Computed values

rhombohedral Cd4CsAs3 (space group R-3m, no. 166), neutral V_Cd center (4-fold site), simulation box of 32 atoms; PBEsol; near-Fermi-level density of states (DOS, window half-width ≈ 0.4 eV) 0.319 states/eV per atom
rhombohedral Al3CuHf2 (space group R-3m, no. 166), Pb_Al center, 1 out of 12; r2SCAN; near-Fermi-level density of states (DOS, window half-width ≈ 0.4 eV) 0.576 states/eV per atom
NbWTe4 (space group P-6m2), neutral W-on-Te antisite (next to 3 Nb), 24-atom cell, from the pure elements; rev-vdW-DF2; defect formation energy 3.59 eV
monoclinic chromium(III) chloride, sheet, N = 2 layers; HSE06; E_vac − E_VBM 8.39 eV